Relaxed structures from a DFT study of the reaction La-O + HF → La-F + H-O of one molecule with one La-O bond in amorphous La2Hf2O7

They can include metastable forms, forms that only their symmetry keeps from distorting, and reference structures, such as a clean host or a free molecule. Many lattices were held, and may come from another functional. Learned potentials proposed many of the starting structures, and made any amorphous part.

A cell of the film with the gas or its products, at a minimum along the reaction's path (1 F, 1 H, 20 Hf, 20 La and 70 O atoms), relaxed in r2SCAN+rVV10:
112
Lattice="11.8788 0.213 0.0345 0.2146 11.7602 0.1071 0.031 0.102 11.602" pbc="T T T"
O 11.378 2.869 0.199
O 0.99 7.276 0.213
O 4.137 0.891 0.257
O 8.219 1.931 0.345
O 9.121 4.997 0.307
O 6.942 8.017 0.252
O 5.234 3.872 1.028
O 1.472 4.652 0.95
O 4.568 9.793 0.983
O 1.188 0.698 1.25
Hf 9.608 3.156 1.182
Hf 3.495 4.994 1.336
O 10.151 10.759 1.406
La 7.095 5.631 1.52
O 4.767 6.846 1.538
Hf 3.002 11.16 1.542
Hf 8.301 0.212 1.689
Hf 0.885 2.771 1.671
Hf 4.749 1.987 1.828
La 11.602 6.505 1.819
O 9.609 7.909 1.816
Hf 5.833 8.532 2.05
O 2.952 2.963 2.065
O 7.363 10.021 2.252
O 9.812 1.5 2.409
O 11.104 4.167 2.381
O 6.616 1.313 2.516
O 8.286 3.789 2.628
O 1.904 9.92 2.609
O 3.883 0.404 2.872
O 3.149 5.714 3.235
O 7.262 7.508 3.215
Hf 8.887 8.992 3.361
La 11.637 11.565 3.396
O 0.61 2.076 3.565
O 4.853 9.202 3.635
O 0.636 7.048 3.702
O 4.92 2.847 3.878
O 6.286 4.946 3.871
O 10.83 9.376 3.946
O 8.766 11.15 3.921
Hf 6.993 2.966 3.952
La 2.675 8.257 4.169
La 6.012 11.129 4.293
La 10.56 3.428 4.533
Hf 4.324 4.852 4.507
La 2.649 1.705 4.647
O 10.379 1.135 5.193
O 7.085 1.401 5.227
Hf 11.28 7.838 5.196
O 8.994 8.05 5.236
O 8.239 3.864 5.389
O 10.792 5.776 5.359
O 1.714 11.402 5.446
La 7.276 6.329 5.555
O 4.829 6.367 5.636
O 4.239 0.268 5.735
O 3.096 3.847 5.682
Hf 8.896 11.871 5.884
O 1.029 8.309 6.085
O 3.737 9.086 6.212
O 7.37 10.615 6.38
O 10.23 10.579 6.761
Hf 3.161 10.789 6.843
O 1.602 1.918 6.949
La 11.769 0.507 7.033
O 10.535 3.461 7.129
La 5.744 1.159 7.371
Hf 8.373 3.389 7.391
Hf 10.902 5.513 7.361
O 10.864 7.608 7.388
O 8.414 1.36 7.609
Hf 2.489 3.643 7.591
O 0.962 5.002 7.633
La 8.769 8.965 7.566
O 6.428 3.568 7.669
La 4.095 7.314 7.684
O 8.799 5.437 7.76
O 6.588 7.349 7.786
O 1.517 10.327 7.971
Hf 0.523 8.624 8.162
O 4.007 2.447 8.333
O 3.683 5.133 8.416
O 4.264 11.31 8.516
O 1.968 7.648 9.046
F 8.918 11.052 9.192
O 0.635 0.651 9.34
O 7.124 9.585 9.438
H 7.809 10.322 9.392
La 11.323 2.827 9.491
O 8.705 3.321 9.526
O 10.892 5.332 9.535
O 1.779 3.245 9.639
O 6.226 1.217 9.676
La 5.222 3.966 9.695
O 11.207 9.451 9.704
La 2.746 1.07 9.787
O 8.751 7.46 9.794
Hf 6.628 7.583 9.84
O 4.776 8.332 9.811
Hf 8.908 5.423 9.918
Hf 8.247 1.212 10.052
La 1.422 5.547 10.13
O 10.177 0.96 10.303
O 6.826 5.622 10.369
La 5.575 10.891 10.656
O 3.57 5.725 11.072
La 11.96 11.204 11.118
O 2.495 10.659 11.216
La 3.071 8.268 11.376
La 9.101 9.214 11.474
O 7.865 11.381 11.526

A cell of the film with the gas or its products, at a minimum along the reaction's path (1 F, 1 H, 20 Hf, 20 La and 70 O atoms), relaxed in r2SCAN+rVV10:
112
Lattice="11.8573 -0.4144 -0.0986 -0.4156 11.5964 -0.2173 -0.1021 -0.2218 11.5082" pbc="T T T"
F 8.874 8.709 -0.233
O 10.53 3.669 -0.101
Hf 10.318 7.171 -0.101
O 11.379 8.991 -0.06
O 5.146 4.347 0.122
O 6.528 8.866 0.279
O 4.046 1.752 0.413
O 7.779 3.542 0.575
La 0.943 4.517 0.591
O 1.755 11.326 0.592
La 8.231 10.805 0.793
O 10.404 1.017 0.857
La 1.756 8.951 0.984
O 4.093 9.62 1.109
H 10.809 9.649 1.124
O 3.043 5.273 1.535
La 7.262 5.585 1.519
O 5.047 6.903 1.511
Hf 4.21 3.434 1.695
O 9.59 7.116 1.83
O 10.389 10.156 1.925
La 0.509 0.836 1.994
La 9.37 2.683 2.109
Hf 5.713 8.812 2.077
La 4.253 0.157 2.291
O 5.449 2.181 2.611
O 2.471 2.646 2.556
O 11.671 3.538 2.698
O 7.784 9.213 2.725
O 5.739 10.684 2.922
O 8.597 0.613 2.956
O 2.589 7.868 2.982
O 5.174 4.705 3.152
O 8.634 4.828 3.241
O -0.141 8.454 3.163
Hf 9.694 8.674 3.219
O 1.769 10.725 3.202
Hf 3.898 6.323 3.344
La 10.91 5.646 3.861
O 5.515 7.677 3.944
Hf 1.344 3.384 4.114
Hf 7.28 11.107 4.098
O 2.409 5.099 4.174
Hf 1.453 8.941 4.33
O 0.532 1.373 4.375
O 4.203 0.565 4.678
O 9.603 7.403 4.729
La 5.146 2.825 4.829
O 9.087 10.221 4.888
Hf 2.263 0.389 5.082
La 7.668 6.014 5.335
O 6.932 1.016 5.436
O 2.577 2.471 5.453
O 0.441 4.565 5.546
O 3.828 6.536 5.484
O 3.182 9.325 5.462
O 0.772 7.407 5.566
O 0.629 10.415 5.612
O 6.483 9.717 5.698
Hf 4.893 8.234 6.004
O 10.053 2.188 6.12
O 6.687 4.149 6.13
O 9.86 5.094 6.138
Hf 2.03 5.893 6.232
La 11.089 0.127 6.348
La 5.202 -0.05 6.824
Hf 8.263 9.524 6.779
O 6.002 6.867 7.028
O 2.746 0.408 7.085
Hf 11.106 3.64 7.064
La 10.744 7.147 7.091
O 8.43 7.558 7.092
La 7.942 2.429 7.207
O 4.724 2.489 7.189
O 2.847 4.443 7.358
O 8.935 -0.038 7.536
O 10.275 9.547 7.507
Hf 2.674 2.447 7.6
O 4.511 9.347 7.701
La 2.104 9.701 7.709
O 0.509 2.46 7.79
O 2.628 7.147 7.837
La 5.093 4.946 7.911
O 0.35 5.715 7.993
O 6.493 0.843 8.468
O 7.216 9.488 8.59
O 9.865 3.523 8.65
O 0.563 8.516 9.007
O 6.982 3.891 9.13
La 7.499 7.26 9.309
Hf 7.977 -0.175 9.398
Hf 1.491 6.673 9.427
O 9.958 7.458 9.413
O 3.28 2.08 9.456
Hf 10.873 9.454 9.517
O 0.717 -0.165 9.65
O 3.125 10.797 9.617
O 5.327 6.45 9.925
O 8.525 1.704 9.985
O 9.378 10.785 10.006
La 10.944 1.373 10.072
La 4.784 9.295 10.217
Hf 8.693 3.77 10.335
O 2.407 5.068 10.312
La 5.702 2.059 10.381
Hf 2.436 0.666 10.668
O 2.88 7.629 10.766
O 6.712 -0.26 10.995
O 8.551 5.733 10.962
Hf 3.986 5.896 11.332
O 0.195 6.539 11.302
O 1.012 2.029 11.448
